crystal & symmetry & case & theory & remark & result \\
\hline
rock salt titanium nitride & Fm-3m, cubic & - & DFT (PBEsol) & - & density of states within about 0.2 eV of the Fermi level 0.403 states/eV per atom; mean Fermi velocity 7.327 10⁵ m/s \\
lead (Pb) & - & slab model of the (001) surface, ca. 7 Å thick, outermost lead exchanged for bismuth & DFT (PBE) & - & density of states within about 0.2 eV of the Fermi level 0.628 states/eV per atom \\
MnZn & Pm-3m & (110) surface, 4.2 Å film & DFT-LDA & not the ground state & density of states within about 0.2 eV of the Fermi level 1.132 states/eV per atom; spin polarisation near the Fermi level -60.10 %; largest spin moment on one atom 2.810 μB \\
TiSnO4 & - & (010) film, about 10 Å thick ({110} on the underlying tetragonal axes), with Se for the outermost O & DFT (PBE) & - & density of states within about 0.2 eV of the Fermi level 0.152 states/eV per atom \\
tungsten titanium oxide WTiO$_{4}$ & I-4m2, tetragonal & (100)-oriented surface, 3.9-Å-thick slab & r2SCAN meta-GGA & - & density of states within about 0.2 eV of the Fermi level 0.457 states/eV per atom \\
Zr$_{2}$CN & P4/mmm, tetragonal & - & DFT (PBE) & - & density of states within about 0.2 eV of the Fermi level 0.254 states/eV per atom; mean Fermi velocity 7.911 10⁵ m/s \\
Pt$_{3}$Se$_{4}$Te$_{2}$ & P3m1, trigonal & two-dimensional structure, 2-layer & DFT-LDA & - & density of states within about 0.2 eV of the Fermi level 0.314 states/eV per atom \\
YBr & P-3m1 & - & r2SCAN+SOC & - & density of states within about 0.2 eV of the Fermi level 1.384 states/eV per atom; mean Fermi velocity 2.006 10⁵ m/s \\